Relaxed structures from a DFT study of the reaction O-TiI3* + H2O → O-TiI2(OH)* + HI (co-reactant's ligand exchange; following O-H* + TiI4 → O-TiI3* + HI; the grafted Ti is bonded to one O and one OH of the surface) on hydroxylated anatase TiO2(001), with 4.7 terminal OH per nm²

They can include metastable forms and reference structures, such as a clean host or a free molecule. Learned potentials proposed many of the starting structures, and made any amorphous part.

A slab (H11I3O78Ti37), relaxed in r2SCAN+rVV10 with the first 63 atoms held:
129
Lattice="11.3252 0 0 0 11.3252 0 0 0 30" pbc="T T F"
H 8.209 0.358 6
H 1.219 0.565 6.51
H 5.074 3.08 6.616
O 7.602 0.597 6.709
H 11.316 2.146 6.725
O 0.296 0.587 6.818
O 3.492 0.589 6.821
H 3.692 1.567 6.768
H 7.426 2.144 6.76
O 11.254 3.138 6.787
O 4.137 3.077 6.883
O 7.269 3.125 6.881
O 0.017 5.879 7.621
O 3.733 5.895 7.627
O 7.56 5.909 7.598
O 11.28 9.149 7.622
O 3.805 9.166 7.598
O 7.571 9.197 7.658
Ti 11.31 4.165 8.206
Ti 3.755 10.856 8.22
Ti 7.536 10.867 8.233
Ti 3.772 4.221 8.28
Ti 7.527 4.213 8.252
Ti 11.322 10.812 8.269
Ti -0.001 7.499 8.414
Ti 3.772 7.538 8.405
Ti 7.549 7.511 8.417
O 5.666 11.151 8.643
O 1.909 3.917 8.657
O 9.411 4.004 8.693
O 9.453 11.131 8.65
O 5.644 4.198 8.778
O 5.663 7.532 8.775
O 9.434 7.519 8.785
O 1.884 7.566 8.78
O 1.871 10.9 8.752
O 3.765 3.738 10.233
O 7.541 3.722 10.218
O 11.323 3.737 10.187
O 7.551 11.246 10.197
O 11.315 11.25 10.237
O 3.781 11.277 10.204
O 3.774 7.502 10.328
O 7.546 7.479 10.333
O 11.324 7.494 10.337
Ti 1.874 3.714 10.639
Ti 9.431 3.734 10.633
Ti 5.655 11.305 10.639
Ti 9.438 11.298 10.65
Ti 5.659 3.75 10.664
Ti 1.887 7.501 10.727
Ti 5.658 7.518 10.728
Ti 9.437 7.509 10.728
Ti 1.89 11.271 10.658
O 1.876 1.839 11.058
O 5.665 1.846 11.059
O 9.434 1.844 11.06
O 1.883 5.615 11.093
O 5.657 5.631 11.125
O 9.435 5.617 11.103
O 1.894 9.389 11.119
O 5.66 9.404 11.093
O 9.427 9.398 11.096
O 1.907 11.285 12.638
O 5.666 11.295 12.63
O 9.404 11.289 12.623
O 1.867 3.722 12.668
O 5.657 3.74 12.696
O 9.445 3.729 12.678
O 1.878 7.498 12.702
O 5.652 7.531 12.667
O 9.448 7.506 12.698
Ti 1.896 9.401 13.041
Ti 5.659 9.425 13.031
Ti 9.427 9.409 13.029
Ti 1.899 1.832 13.095
Ti 9.41 1.846 13.089
Ti 5.654 1.861 13.096
Ti 1.882 5.574 13.112
Ti 5.656 5.626 13.108
Ti 9.437 5.582 13.127
O 3.776 9.426 13.437
O 7.546 9.394 13.433
O 11.322 9.473 13.419
O 3.777 1.846 13.522
O 7.541 1.847 13.515
O 11.313 1.832 13.509
O 3.753 5.626 13.54
O 0.004 5.648 13.572
O 7.557 5.621 13.551
O 1.879 1.558 15.013
O 5.671 1.603 15.041
O 9.416 1.559 15.023
O 5.643 6.059 14.991
O 1.88 9.407 14.987
O 5.663 9.364 14.989
O 9.439 9.418 14.979
O 1.889 5.686 15.143
O 9.445 5.714 15.125
Ti 11.322 9.46 15.321
Ti 11.316 1.474 15.447
Ti 3.776 9.402 15.362
Ti 7.547 9.368 15.354
Ti 3.769 1.398 15.516
Ti 7.533 1.373 15.499
Ti 0.001 6.023 15.54
Ti 7.532 6.047 15.518
Ti 3.771 6.072 15.508
O 11.32 7.709 16.002
O 3.704 7.744 16.133
O 7.61 7.745 16.148
O 7.543 11.034 16.121
O 0.005 11.094 16.09
O 3.784 11.02 16.151
O 11.305 2.843 16.623
O 3.739 2.453 16.899
O 4.175 4.979 16.925
O 7.201 4.964 16.874
O 7.585 2.447 16.979
H 3.827 3.443 17.004
H 7.371 3.983 17.002
H 5.116 4.993 17.184
O 11.307 5.292 17.325
H 8.085 2.126 17.758
H 11.062 5.988 17.957
Ti 11.083 3.476 18.313
I 9.988 1.188 19.181
I 1.928 3.517 19.65
I 9.305 4.918 19.7

A slab (H13I3O79Ti37), relaxed in r2SCAN+rVV10 with the first 63 atoms held:
132
Lattice="11.3252 0 0 0 11.3252 0 0 0 30" pbc="T T F"
H 8.209 0.358 6
H 1.219 0.565 6.51
H 5.074 3.08 6.616
O 7.602 0.597 6.709
H 11.316 2.146 6.725
O 0.296 0.587 6.818
O 3.492 0.589 6.821
H 3.692 1.567 6.768
H 7.426 2.144 6.76
O 11.254 3.138 6.787
O 4.137 3.077 6.883
O 7.269 3.125 6.881
O 0.017 5.879 7.621
O 3.733 5.895 7.627
O 7.56 5.909 7.598
O 11.28 9.149 7.622
O 3.805 9.166 7.598
O 7.571 9.197 7.658
Ti 11.31 4.165 8.206
Ti 3.755 10.856 8.22
Ti 7.536 10.867 8.233
Ti 3.772 4.221 8.28
Ti 7.527 4.213 8.252
Ti 11.322 10.812 8.269
Ti -0.001 7.499 8.414
Ti 3.772 7.538 8.405
Ti 7.549 7.511 8.417
O 5.666 11.151 8.643
O 1.909 3.917 8.657
O 9.411 4.004 8.693
O 9.453 11.131 8.65
O 5.644 4.198 8.778
O 5.663 7.532 8.775
O 9.434 7.519 8.785
O 1.884 7.566 8.78
O 1.871 10.9 8.752
O 3.765 3.738 10.233
O 7.541 3.722 10.218
O 11.323 3.737 10.187
O 7.551 11.246 10.197
O 11.315 11.25 10.237
O 3.781 11.277 10.204
O 3.774 7.502 10.328
O 7.546 7.479 10.333
O 11.324 7.494 10.337
Ti 1.874 3.714 10.639
Ti 9.431 3.734 10.633
Ti 5.655 11.305 10.639
Ti 9.438 11.298 10.65
Ti 5.659 3.75 10.664
Ti 1.887 7.501 10.727
Ti 5.658 7.518 10.728
Ti 9.437 7.509 10.728
Ti 1.89 11.271 10.658
O 1.876 1.839 11.058
O 5.665 1.846 11.059
O 9.434 1.844 11.06
O 1.883 5.615 11.093
O 5.657 5.631 11.125
O 9.435 5.617 11.103
O 1.894 9.389 11.119
O 5.66 9.404 11.093
O 9.427 9.398 11.096
O 1.912 11.287 12.64
O 5.659 11.295 12.634
O 9.398 11.286 12.619
O 1.868 3.722 12.669
O 5.665 3.741 12.695
O 9.439 3.726 12.677
O 1.874 7.5 12.7
O 5.667 7.533 12.658
O 9.447 7.502 12.702
Ti 1.892 9.403 13.042
Ti 5.659 9.425 13.032
Ti 9.426 9.405 13.032
Ti 1.892 1.836 13.099
Ti 9.404 1.838 13.087
Ti 5.652 1.864 13.099
Ti 1.884 5.578 13.113
Ti 5.665 5.629 13.097
Ti 9.45 5.574 13.126
O 3.777 9.41 13.441
O 7.543 9.395 13.44
O 11.32 9.476 13.421
O 7.534 1.844 13.514
O 11.307 1.831 13.508
O 3.774 1.851 13.529
O 3.772 5.617 13.517
O 7.567 5.612 13.567
O 11.324 5.63 13.571
O 9.406 1.518 15.01
O 1.872 1.572 15.021
O 5.668 1.617 15.049
O 5.644 6.144 14.968
O 5.658 9.34 14.996
O 1.881 9.425 14.986
O 9.436 9.421 14.981
O 1.915 5.75 15.098
O 9.451 5.692 15.163
Ti 11.32 9.466 15.327
Ti 3.774 9.409 15.367
Ti 7.547 9.357 15.362
Ti 3.762 1.41 15.518
Ti 7.529 1.362 15.502
Ti 11.303 1.476 15.451
Ti 7.537 6.039 15.516
Ti 3.791 6.101 15.473
Ti 0 6.024 15.552
O 0.016 7.719 15.99
O 3.787 11.028 16.145
O 7.524 11.021 16.126
O 0.005 11.098 16.104
O 7.619 7.733 16.158
O 3.66 7.763 16.192
O 11.213 2.861 16.594
O 7.078 4.912 16.81
O 3.725 2.457 16.912
O 4.192 4.993 16.871
O 7.621 2.435 16.977
H 3.799 3.444 17.007
H 7.329 3.953 16.972
H 5.159 4.944 17.049
O 0.281 5.294 17.272
H 8.165 2.143 17.741
H 0.83 5.974 17.797
H 2.471 7.363 17.759
Ti 11.112 3.577 18.27
O 1.865 6.988 18.42
H 2.419 6.455 19.004
I 10.056 1.287 19.23
I 9.28 5.05 19.441
I 1.94 3.591 19.705

A slab (H13I3O79Ti37), relaxed in r2SCAN+rVV10 with the first 63 atoms held:
132
Lattice="11.3252 0 0 0 11.3252 0 0 0 30" pbc="T T F"
H 8.209 0.358 6
H 1.219 0.565 6.51
H 5.074 3.08 6.616
O 7.602 0.597 6.709
H 11.316 2.146 6.725
O 0.296 0.587 6.818
O 3.492 0.589 6.821
H 3.692 1.567 6.768
H 7.426 2.144 6.76
O 11.254 3.138 6.787
O 4.137 3.077 6.883
O 7.269 3.125 6.881
O 0.017 5.879 7.621
O 3.733 5.895 7.627
O 7.56 5.909 7.598
O 11.28 9.149 7.622
O 3.805 9.166 7.598
O 7.571 9.197 7.658
Ti 11.31 4.165 8.206
Ti 3.755 10.856 8.22
Ti 7.536 10.867 8.233
Ti 3.772 4.221 8.28
Ti 7.527 4.213 8.252
Ti 11.322 10.812 8.269
Ti -0.001 7.499 8.414
Ti 3.772 7.538 8.405
Ti 7.549 7.511 8.417
O 5.666 11.151 8.643
O 1.909 3.917 8.657
O 9.411 4.004 8.693
O 9.453 11.131 8.65
O 5.644 4.198 8.778
O 5.663 7.532 8.775
O 9.434 7.519 8.785
O 1.884 7.566 8.78
O 1.871 10.9 8.752
O 3.765 3.738 10.233
O 7.541 3.722 10.218
O 11.323 3.737 10.187
O 7.551 11.246 10.197
O 11.315 11.25 10.237
O 3.781 11.277 10.204
O 3.774 7.502 10.328
O 7.546 7.479 10.333
O 11.324 7.494 10.337
Ti 1.874 3.714 10.639
Ti 9.431 3.734 10.633
Ti 5.655 11.305 10.639
Ti 9.438 11.298 10.65
Ti 5.659 3.75 10.664
Ti 1.887 7.501 10.727
Ti 5.658 7.518 10.728
Ti 9.437 7.509 10.728
Ti 1.89 11.271 10.658
O 1.876 1.839 11.058
O 5.665 1.846 11.059
O 9.434 1.844 11.06
O 1.883 5.615 11.093
O 5.657 5.631 11.125
O 9.435 5.617 11.103
O 1.894 9.389 11.119
O 5.66 9.404 11.093
O 9.427 9.398 11.096
O 1.912 11.287 12.64
O 5.66 11.295 12.634
O 9.398 11.286 12.619
O 1.868 3.722 12.669
O 5.666 3.741 12.695
O 9.44 3.727 12.677
O 1.875 7.5 12.701
O 5.667 7.533 12.658
O 9.447 7.502 12.702
Ti 1.892 9.404 13.042
Ti 5.66 9.426 13.032
Ti 9.427 9.405 13.032
Ti 1.894 1.836 13.099
Ti 9.406 1.838 13.087
Ti 5.654 1.865 13.099
Ti 1.884 5.579 13.114
Ti 5.664 5.63 13.097
Ti 9.45 5.574 13.126
O 3.777 9.412 13.441
O 7.544 9.394 13.439
O 11.32 9.476 13.42
O 7.534 1.844 13.515
O 11.307 1.831 13.508
O 3.773 1.852 13.529
O 3.772 5.617 13.518
O -0.001 5.63 13.573
O 7.567 5.611 13.567
O 9.406 1.516 15.01
O 1.872 1.572 15.02
O 5.668 1.617 15.049
O 5.644 6.147 14.967
O 5.659 9.34 14.995
O 1.881 9.426 14.985
O 9.437 9.419 14.981
O 1.915 5.749 15.1
O 9.451 5.692 15.163
Ti 11.321 9.465 15.327
Ti 3.775 9.41 15.366
Ti 7.548 9.355 15.362
Ti 3.761 1.411 15.518
Ti 7.529 1.36 15.503
Ti 11.302 1.475 15.45
Ti 7.537 6.039 15.515
Ti 3.792 6.101 15.474
Ti 0.001 6.023 15.553
O 0.018 7.719 15.992
O 3.787 11.029 16.145
O 7.525 11.019 16.126
O 0.005 11.097 16.103
O 7.619 7.732 16.159
O 3.66 7.764 16.19
O 11.214 2.859 16.595
O 7.071 4.906 16.801
O 3.722 2.46 16.911
O 4.198 4.995 16.873
O 7.621 2.431 16.98
H 3.801 3.446 17.007
H 7.327 3.949 16.969
H 5.166 4.944 17.046
O 0.279 5.292 17.274
H 8.164 2.138 17.743
H 2.471 7.368 17.746
H 0.837 5.968 17.796
Ti 11.108 3.574 18.27
O 1.89 6.964 18.412
H 2.467 6.405 18.95
I 10.063 1.277 19.23
I 9.258 5.032 19.429
I 1.926 3.602 19.722

A slab (H13I3O79Ti37), relaxed in r2SCAN+rVV10 with the first 63 atoms held:
132
Lattice="11.3252 0 0 0 11.3252 0 0 0 30" pbc="T T F"
H 8.209 0.358 6
H 1.219 0.565 6.51
H 5.074 3.08 6.616
O 7.602 0.597 6.709
H 11.316 2.146 6.725
O 0.296 0.587 6.818
O 3.492 0.589 6.821
H 3.692 1.567 6.768
H 7.426 2.144 6.76
O 11.254 3.138 6.787
O 4.137 3.077 6.883
O 7.269 3.125 6.881
O 0.017 5.879 7.621
O 3.733 5.895 7.627
O 7.56 5.909 7.598
O 11.28 9.149 7.622
O 3.805 9.166 7.598
O 7.571 9.197 7.658
Ti 11.31 4.165 8.206
Ti 3.755 10.856 8.22
Ti 7.536 10.867 8.233
Ti 3.772 4.221 8.28
Ti 7.527 4.213 8.252
Ti 11.322 10.812 8.269
Ti -0.001 7.499 8.414
Ti 3.772 7.538 8.405
Ti 7.549 7.511 8.417
O 5.666 11.151 8.643
O 1.909 3.917 8.657
O 9.411 4.004 8.693
O 9.453 11.131 8.65
O 5.644 4.198 8.778
O 5.663 7.532 8.775
O 9.434 7.519 8.785
O 1.884 7.566 8.78
O 1.871 10.9 8.752
O 3.765 3.738 10.233
O 7.541 3.722 10.218
O 11.323 3.737 10.187
O 7.551 11.246 10.197
O 11.315 11.25 10.237
O 3.781 11.277 10.204
O 3.774 7.502 10.328
O 7.546 7.479 10.333
O 11.324 7.494 10.337
Ti 1.874 3.714 10.639
Ti 9.431 3.734 10.633
Ti 5.655 11.305 10.639
Ti 9.438 11.298 10.65
Ti 5.659 3.75 10.664
Ti 1.887 7.501 10.727
Ti 5.658 7.518 10.728
Ti 9.437 7.509 10.728
Ti 1.89 11.271 10.658
O 1.876 1.839 11.058
O 5.665 1.846 11.059
O 9.434 1.844 11.06
O 1.883 5.615 11.093
O 5.657 5.631 11.125
O 9.435 5.617 11.103
O 1.894 9.389 11.119
O 5.66 9.404 11.093
O 9.427 9.398 11.096
O 1.911 11.286 12.64
O 5.658 11.295 12.634
O 9.397 11.287 12.619
O 1.868 3.723 12.67
O 5.665 3.741 12.695
O 9.44 3.727 12.678
O 1.876 7.5 12.699
O 5.668 7.533 12.658
O 9.445 7.502 12.702
Ti 1.893 9.404 13.041
Ti 5.658 9.425 13.031
Ti 9.423 9.406 13.03
Ti 1.892 1.836 13.099
Ti 9.406 1.838 13.089
Ti 5.652 1.864 13.099
Ti 1.886 5.58 13.113
Ti 5.666 5.63 13.1
Ti 9.449 5.574 13.127
O 3.776 9.41 13.441
O 7.542 9.397 13.438
O 11.318 9.475 13.415
O 7.533 1.847 13.517
O 11.306 1.831 13.508
O 3.772 1.854 13.531
O 3.773 5.618 13.52
O 0.001 5.632 13.574
O 7.568 5.61 13.57
O 9.406 1.514 15.012
O 1.87 1.561 15.018
O 5.664 1.608 15.047
O 5.646 6.145 14.972
O 5.657 9.337 14.995
O 1.879 9.417 14.985
O 9.434 9.423 14.978
O 1.915 5.761 15.098
O 9.455 5.693 15.163
Ti 11.317 9.462 15.319
Ti 3.775 9.405 15.367
Ti 7.545 9.359 15.362
Ti 3.76 1.404 15.519
Ti 7.527 1.362 15.501
Ti 11.303 1.466 15.454
Ti 7.538 6.044 15.521
Ti 3.791 6.105 15.476
Ti 0.002 6.026 15.553
O 0.003 7.722 16
O 3.781 11.021 16.149
O 7.523 11.021 16.129
O 0.007 11.086 16.11
O 7.625 7.738 16.162
O 3.659 7.765 16.202
O 11.229 2.839 16.605
O 7.099 4.925 16.823
O 3.726 2.45 16.913
O 4.179 4.981 16.86
O 7.609 2.44 16.971
H 3.796 3.439 17.002
H 7.333 3.959 16.975
H 5.136 4.955 17.08
O 0.291 5.28 17.27
H 8.147 2.143 17.738
H 0.801 5.96 17.815
H 2.429 7.431 17.82
Ti 11.128 3.56 18.283
O 1.814 7.045 18.464
H 1.384 7.783 18.906
I 9.987 1.288 19.227
I 9.33 5.073 19.479
I 1.939 3.515 19.688

A slab (H13I3O79Ti37), relaxed in r2SCAN+rVV10 with the first 63 atoms held:
132
Lattice="11.3252 0 0 0 11.3252 0 0 0 30" pbc="T T F"
H 8.209 0.358 6
H 1.219 0.565 6.51
H 5.074 3.08 6.616
O 7.602 0.597 6.709
H 11.316 2.146 6.725
O 0.296 0.587 6.818
O 3.492 0.589 6.821
H 3.692 1.567 6.768
H 7.426 2.144 6.76
O 11.254 3.138 6.788
O 4.137 3.077 6.883
O 7.269 3.125 6.881
O 0.017 5.879 7.621
O 3.733 5.895 7.627
O 7.56 5.909 7.598
O 11.28 9.149 7.622
O 3.805 9.166 7.598
O 7.571 9.197 7.658
Ti 11.31 4.165 8.206
Ti 3.755 10.856 8.22
Ti 7.536 10.867 8.233
Ti 3.772 4.221 8.28
Ti 7.527 4.213 8.252
Ti 11.322 10.812 8.269
Ti -0.001 7.499 8.414
Ti 3.772 7.538 8.405
Ti 7.549 7.511 8.417
O 9.453 11.131 8.65
O 5.666 11.151 8.643
O 1.91 3.917 8.657
O 9.411 4.004 8.693
O 5.644 4.198 8.778
O 5.663 7.532 8.775
O 9.434 7.519 8.785
O 1.884 7.566 8.78
O 1.871 10.9 8.752
O 3.765 3.738 10.233
O 7.541 3.722 10.218
O 11.323 3.737 10.187
O 7.551 11.246 10.197
O 11.315 11.25 10.237
O 3.781 11.277 10.204
O 3.774 7.502 10.328
O 7.546 7.479 10.333
O 11.324 7.494 10.337
Ti 1.874 3.714 10.639
Ti 9.431 3.734 10.633
Ti 5.655 11.305 10.639
Ti 9.438 11.298 10.65
Ti 5.659 3.75 10.664
Ti 1.887 7.501 10.727
Ti 5.658 7.518 10.728
Ti 9.437 7.51 10.728
Ti 1.89 11.271 10.658
O 1.876 1.839 11.058
O 5.665 1.846 11.06
O 9.434 1.844 11.06
O 1.883 5.615 11.093
O 5.657 5.632 11.125
O 9.435 5.617 11.103
O 1.894 9.389 11.119
O 5.66 9.404 11.093
O 9.427 9.398 11.096
O 1.886 11.287 12.649
O 5.663 11.289 12.63
O 9.416 11.29 12.625
O 1.911 3.723 12.651
O 5.663 3.741 12.696
O 9.408 3.726 12.665
O 1.858 7.497 12.707
O 5.653 7.535 12.667
O 9.464 7.504 12.706
Ti 5.646 9.424 13.035
Ti 9.455 9.407 13.041
Ti 1.92 1.841 13.081
Ti 9.398 1.845 13.075
Ti 5.655 1.86 13.085
Ti 1.896 5.573 13.105
Ti 5.664 5.63 13.104
Ti 9.439 5.575 13.12
Ti 1.844 9.4 13.059
O 3.754 9.418 13.447
O 7.545 9.388 13.437
O 3.788 1.81 13.499
O 7.535 1.814 13.497
O 11.315 1.869 13.47
O 0.007 5.583 13.542
O 3.769 5.646 13.523
O 7.562 5.641 13.547
O 11.311 9.468 13.468
O 1.896 1.733 15.011
O 5.672 1.651 15.04
O 9.409 1.651 15.017
O 5.654 6.06 14.993
O 1.85 9.422 15.022
O 5.653 9.375 15.001
O 9.439 9.474 14.994
O 1.914 5.61 15.121
O 9.443 5.626 15.13
Ti 7.536 9.384 15.339
Ti 11.324 1.613 15.385
Ti 3.748 9.412 15.353
Ti 11.296 9.498 15.443
Ti 3.773 1.432 15.516
Ti 7.53 1.4 15.49
Ti 0.011 5.921 15.503
Ti 7.543 6.049 15.514
Ti 3.776 6.066 15.495
O 0.005 7.606 15.794
O 0.071 11.253 15.957
O 3.686 7.741 16.112
O 7.657 7.754 16.134
O 3.76 11.052 16.119
O 7.548 11.059 16.106
O 11.26 3.009 16.587
O 3.778 2.451 16.933
O 4.188 4.988 16.923
O 7.198 4.989 16.888
O 7.561 2.469 16.979
H 3.856 3.441 17.026
H 7.358 4.004 17.007
H 5.134 5.007 17.169
O 0.113 5.38 17.393
O 10.798 9.403 17.546
H 8.075 2.149 17.747
H 10.169 8.743 17.861
H 10.569 10.269 17.942
H 0.054 6.118 18.014
Ti 11.122 3.587 18.279
I 10 1.199 19.134
I 1.951 3.493 19.648
I 9.304 4.938 19.684

A slab (H12I2O79Ti37), relaxed in r2SCAN+rVV10 with the first 63 atoms held:
130
Lattice="11.3252 0 0 0 11.3252 0 0 0 30" pbc="T T F"
H 8.209 0.358 6
H 1.219 0.565 6.51
H 5.074 3.08 6.616
O 7.602 0.597 6.709
H 11.316 2.146 6.725
O 0.296 0.587 6.818
O 3.492 0.589 6.821
H 3.692 1.567 6.768
H 7.426 2.144 6.76
O 11.254 3.138 6.787
O 4.137 3.077 6.883
O 7.269 3.125 6.881
O 0.017 5.879 7.621
O 3.733 5.895 7.627
O 7.56 5.909 7.598
O 11.28 9.149 7.622
O 3.805 9.166 7.598
O 7.571 9.197 7.658
Ti 11.31 4.165 8.206
Ti 3.755 10.856 8.22
Ti 7.536 10.867 8.233
Ti 3.772 4.221 8.28
Ti 7.527 4.213 8.252
Ti 11.322 10.812 8.269
Ti -0.001 7.499 8.414
Ti 3.772 7.538 8.405
Ti 7.549 7.511 8.417
O 5.666 11.151 8.643
O 1.909 3.917 8.657
O 9.411 4.004 8.693
O 9.453 11.131 8.65
O 5.644 4.198 8.778
O 5.663 7.532 8.775
O 9.434 7.519 8.785
O 1.884 7.566 8.78
O 1.871 10.9 8.752
O 3.765 3.738 10.233
O 7.541 3.722 10.218
O 11.323 3.737 10.187
O 7.551 11.246 10.197
O 11.315 11.25 10.237
O 3.781 11.277 10.204
O 3.774 7.502 10.328
O 7.546 7.479 10.333
O 11.324 7.494 10.337
Ti 1.874 3.714 10.639
Ti 9.431 3.734 10.633
Ti 5.655 11.305 10.639
Ti 9.438 11.298 10.65
Ti 5.659 3.75 10.664
Ti 1.887 7.501 10.727
Ti 5.658 7.518 10.728
Ti 9.437 7.509 10.728
Ti 1.89 11.271 10.658
O 1.876 1.839 11.058
O 5.665 1.846 11.059
O 9.434 1.844 11.06
O 1.883 5.615 11.093
O 5.657 5.631 11.125
O 9.435 5.617 11.103
O 1.894 9.389 11.119
O 5.66 9.404 11.093
O 9.427 9.398 11.096
O 5.655 11.295 12.624
O 9.417 11.289 12.633
O 1.872 3.717 12.675
O 5.66 3.722 12.692
O 9.437 3.721 12.685
O 1.819 7.502 12.678
O 5.657 7.525 12.686
O 9.497 7.512 12.676
O 1.904 11.284 12.651
Ti 1.882 9.41 13.038
Ti 5.658 9.415 13.027
Ti 9.436 9.417 13.027
Ti 5.656 1.845 13.093
Ti 1.884 1.86 13.093
Ti 9.426 1.868 13.093
Ti 1.852 5.613 13.138
Ti 5.659 5.596 13.102
Ti 9.467 5.614 13.14
O 3.767 9.368 13.43
O 7.549 9.375 13.423
O 11.321 9.424 13.439
O 3.772 1.822 13.531
O 7.544 1.815 13.531
O 11.32 1.781 13.521
O 3.761 5.61 13.522
O 7.554 5.617 13.522
O 11.32 5.481 13.701
O 5.658 5.916 15.028
O 1.899 6.045 15.017
O 9.416 6.049 15.017
O 1.88 9.391 14.997
O 9.435 9.4 14.985
O 5.659 9.537 14.97
O 5.658 1.623 15.054
O 1.878 1.663 15.063
O 9.437 1.663 15.063
Ti 3.772 9.431 15.347
Ti 7.545 9.435 15.342
Ti 11.319 9.362 15.344
Ti 3.773 1.425 15.511
Ti 7.543 1.425 15.512
Ti 11.32 1.388 15.482
Ti 3.782 6.142 15.461
Ti 7.533 6.146 15.461
Ti 11.32 5.982 15.711
O 11.317 7.704 16.144
O 3.833 7.825 16.141
O 7.487 7.83 16.138
O 11.32 11.034 16.086
O 3.719 11.095 16.136
O 7.598 11.096 16.137
H 3.89 4.069 16.937
H 7.423 4.073 16.936
O 3.714 5.056 16.872
O 7.602 5.058 16.872
O 11.321 2.44 16.972
O 3.83 2.523 16.969
O 7.486 2.525 16.969
H 2.099 5.075 17.13
H 9.216 5.072 17.128
O 1.107 5.1 17.156
O 10.208 5.096 17.153
H 3.345 2.378 17.806
H 7.972 2.381 17.804
Ti 11.321 3.807 18.075
I 1.977 3.322 19.794
I 9.34 3.321 19.794

A slab (H12I2O79Ti37), relaxed in r2SCAN+rVV10 with the first 63 atoms held:
130
Lattice="11.3252 0 0 0 11.3252 0 0 0 30" pbc="T T F"
H 8.209 0.358 6
H 1.219 0.565 6.51
H 5.074 3.08 6.616
O 7.602 0.597 6.709
H 11.316 2.146 6.725
O 0.296 0.587 6.818
O 3.492 0.589 6.821
H 3.692 1.567 6.768
H 7.426 2.144 6.76
O 11.254 3.138 6.787
O 4.137 3.077 6.883
O 7.269 3.125 6.881
O 0.017 5.879 7.621
O 3.733 5.895 7.627
O 7.56 5.909 7.598
O 11.28 9.149 7.622
O 3.805 9.166 7.598
O 7.571 9.197 7.658
Ti 11.31 4.165 8.206
Ti 3.755 10.856 8.22
Ti 7.536 10.867 8.233
Ti 3.772 4.221 8.28
Ti 7.527 4.213 8.252
Ti 11.322 10.812 8.269
Ti -0.001 7.499 8.414
Ti 3.772 7.538 8.405
Ti 7.549 7.511 8.417
O 5.666 11.151 8.643
O 1.909 3.917 8.657
O 9.411 4.004 8.693
O 9.453 11.131 8.65
O 5.644 4.198 8.778
O 5.663 7.532 8.775
O 9.434 7.519 8.785
O 1.884 7.566 8.78
O 1.871 10.9 8.752
O 3.765 3.738 10.233
O 7.541 3.722 10.218
O 11.323 3.737 10.187
O 7.551 11.246 10.197
O 11.315 11.25 10.237
O 3.781 11.277 10.204
O 3.774 7.502 10.328
O 7.546 7.479 10.333
O 11.324 7.494 10.337
Ti 1.874 3.714 10.639
Ti 9.431 3.734 10.633
Ti 5.655 11.305 10.639
Ti 9.438 11.298 10.65
Ti 5.659 3.75 10.664
Ti 1.887 7.501 10.727
Ti 5.658 7.518 10.728
Ti 9.437 7.509 10.728
Ti 1.89 11.271 10.658
O 1.876 1.839 11.058
O 5.665 1.846 11.059
O 9.434 1.844 11.06
O 1.883 5.615 11.093
O 5.657 5.631 11.125
O 9.435 5.617 11.103
O 1.894 9.389 11.119
O 5.66 9.404 11.093
O 9.427 9.398 11.096
O 5.656 11.29 12.614
O 9.426 11.296 12.643
O 1.868 3.714 12.671
O 5.665 3.717 12.695
O 9.442 3.724 12.685
O 1.835 7.496 12.683
O 5.655 7.522 12.69
O 9.483 7.519 12.66
O 1.88 11.285 12.655
Ti 1.87 9.405 13.039
Ti 5.653 9.41 13.027
Ti 9.426 9.428 13.028
Ti 5.652 1.832 13.088
Ti 1.869 1.854 13.1
Ti 9.44 1.887 13.103
Ti 1.863 5.601 13.128
Ti 5.663 5.588 13.104
Ti 9.464 5.638 13.133
O 3.759 9.38 13.424
O 7.542 9.376 13.425
O 11.312 9.395 13.436
O 3.763 1.817 13.517
O 7.556 1.806 13.536
O 3.771 5.605 13.524
O 7.559 5.61 13.516
O 11.312 1.785 13.556
O -0.001 5.497 13.674
O 5.648 1.53 15.012
O 5.673 5.887 15.04
O 1.907 5.962 15.026
O 9.422 6.181 14.975
O 1.872 9.382 14.992
O 9.425 9.391 14.985
O 5.647 9.533 14.969
O 1.888 1.692 15.08
O 9.428 1.76 15.129
Ti 11.307 9.34 15.344
Ti 3.762 9.422 15.339
Ti 7.535 9.434 15.349
Ti 7.561 6.157 15.447
Ti 3.773 1.406 15.492
Ti 7.555 1.436 15.498
Ti 11.324 1.4 15.545
Ti 3.8 6.118 15.471
Ti 0.026 5.969 15.664
O 11.317 7.694 16.147
O 3.819 7.804 16.122
O 11.305 11.027 16.065
O 3.694 11.082 16.132
O 7.587 11.101 16.123
O 7.457 7.834 16.154
O 10.302 4.695 16.717
H 9.307 4.773 16.774
O 7.746 4.992 16.785
O 7.182 2.543 16.937
H 7.46 4.03 16.91
O 3.739 5.071 16.913
O 4.014 2.498 16.962
H 3.92 4.091 16.956
O 0.125 2.306 17.107
H 6.283 2.461 17.295
O 1.088 5.269 17.299
H 2.073 5.262 17.314
H 3.481 2.38 17.78
Ti 0.096 3.799 18.067
I 2.141 3.243 19.726
I 9.506 3.836 19.815
